* B2 N1 P1 (#25), under 1 GPa: DFT (LDA) theoretical smallest direct gap 0.889 eV
* GaAlP2 (P-4m2), -1% biaxial strain in the (001) plane: DFT-PBE volume 20.6 Å³/atom
* Mn7 O12 Y1 (#204): PBE+U largest spin moment on one atom 4.070 μB
* Ba1 O2 Sn1 (#99): rev-vdW-DF2 volume 18.5 Å³/atom
* Ag2 Na1 P1 S4 (#82): DFT (LDA) volume 21.1 Å³/atom
* Bi2 Nb1 Ta1 (#44): PW91 bulk modulus 113 GPa
* Cs4 S4 Sn1 (#215), (001)-plane biaxial strain: +2.4%: HSE06@PBE theoretical smallest direct gap 3.381 eV
* C1 N5 Nb3 Zr3 (#8), cell parameters taken from Ta3Nb3CN5: DFT-PBEsol density of states within about 0.4 eV of the Fermi level 0.345 states/eV per atom
* Cs1 F2 N2 Re1 (#15): DFT-PBEsol shortest distance from N to its first shell of neighbours 1.744 Å, longest distance from N to its first shell of neighbours 1.744 Å
* C14 Ge1 Sn1 (#115), under 8 GPa: PBE0@PBE theoretical band gap 3.40 eV
* Mo1 O9 W2 (#65), uniaxial strain ∥ [010]: +2%: HSE06@PBE theoretical band gap 1.83 eV
* SnGe2N4 (Imma): DFT-PBE mean electron effective mass 0.13 m_e
* VMoN2 (P4/mmm), at 3 GPa: DFT-PBEsol density of states within about 0.2 eV of the Fermi level 0.791 states/eV per atom, spin polarisation near the Fermi level 15.41 %
* Ba1 La1 Ni2 O6 (#123): DFT-PBE density 6.932 g/cm³, mean distance to the nearest neighbour 2.092 Å, lattice constant a 3.875 Å, lattice constant c 7.809 Å, mean distance from the Ni site to its 6 nearest neighbours 1.950 Å
* GeF2 (Pnma): PBE0@PBE theoretical band gap 5.83 eV
* Al3 In1 Mg2 O8 (#8): HSE06@PBE theoretical band gap 4.70 eV